Simulation summary

[optB88-vdW] PtCoSi (P63/mmc, No. 194): E_form = -0.34 eV/atom
[GGA-PBEsol] In2GaAs3 (I-4m2, No. 119): E_form = -0.22 eV/atom
[PET-OMAD-S (machine-learned potential)] Cd2Zn2S3Se (P3m1): E_form = -0.66 eV/atom
[DFT-LDA] GaAlB2As4 (Pmm2): E_form = 0.43 eV/atom
[DFT-LDA] V3Sb2 (R-3m, No. 166) (remark: doubtful: it includes the strain energy of another functional's geometry): E_form = -0.16 eV/atom
[GGA-PBEsol] Ag4BN2Cl (P4/mmm): E_form = 0.22 eV/atom
[GGA-PBE] MoReS4 (P-6m2, No. 187) (remark: doubtful: it includes the strain energy of another functional's geometry): E_form = -0.61 eV/atom
[GGA-PBEsol] TiTa (R-3m, No. 166): E_form = 0.15 eV/atom